Computed values

Q: What does SevenNet-0 (machine-learned potential) give for Fe2CoPt3 in Cmmm?
A: The lowest optical-branch frequency at the BZ center (negative for an imaginary mode) is 62.82 cm-1.

Q: What does DFT (r2SCAN) give for Al3Co2 in No. 139?
A: The elastic tensor component C13 is 124.8 GPa, the elastic tensor component C33 is 202.9 GPa, the elastic tensor component C44 is 134.2 GPa, the highest spin moment of any atom is 0.766 μ_B, the Poisson's ratio (Voigt–Reuss–Hill average) is 0.261 and the longitudinal wave velocity of the polycrystalline aggregate is 7.220 km/s.

Task: estimate the DFT (r2SCAN) result for AsBa3In2P3 in No. 8.
Answer: mean nearest-neighbour (NN) separation for arsenic 2.585 Å and mean nearest-neighbour (NN) separation for phosphorus 2.614 Å

Q: What does DFT (r2SCAN) give for the neutral V_Ni defect in In5MgNi in No. 123 (28-atom cell)?
A: The mean radial shift ⟨Δr⟩ of the defect's first neighbours (negative if inward) is -0.031 Å and the maximum host-atom displacement is 0.097 Å.

Q: What does r2SCAN+D3(BJ)-ATM give for the F_O defect (next to 2 Pt and 1 Ti) in O4PtTi in No. 109 (1 in 24)?
A: The substitution energy E_sub is 0.0 eV.

Task: estimate the HISS result for AgLa10Pb6Zn in No. 162.
Answer: D(E) averaged from about 0.4 eV below to about 0.4 eV above EF 0.759 states/eV per atom and highest zone-center phonon frequency of the computed cell 127.3 cm-1

Q: What does DFT (PBEsol) give for Zr substituting for La in La2Rh3AuSb4 in C222 (1 in 6)?
A: The D(E) averaged from about 0.4 eV below to about 0.4 eV above EF is 0.449 states/eV per atom.

Task: estimate the hybrid DFT (HSE06) result for the As_Sn defect in CaPtSn in No. 157 (1 in 9).
Answer: D(E) averaged from about 0.4 eV below to about 0.4 eV above EF 0.360 states/eV per atom

Q: What does DFT (r2SCAN) give for the Br_S defect (site 2 of 2) in CS2SeY4 in No. 10 (1 in 8)?
A: The D(E) averaged from about 0.4 eV below to about 0.4 eV above EF is 0.288 states/eV per atom.

Task: estimate the MACE-MPA-0 (machine-learned potential) result for As3Ga3Y10 in No. 189.
Answer: enthalpy of formation -0.8 eV/atom

Q: What does HISS give for AlFe2(110) surface in No. 141 (5.0 Å film)?
A: The D(E) averaged from about 0.2 eV below to about 0.2 eV above EF is 0.273 states/eV per atom, the spin polarisation in the vicinity of the Fermi level is 13.50 % and the highest spin moment of any atom is 3.178 μ_B.

Task: estimate the HISS result for Hf3MnN(110) surface in No. 63 (6.2 Å film).
Answer: net spin moment 0.6 μ_B/atom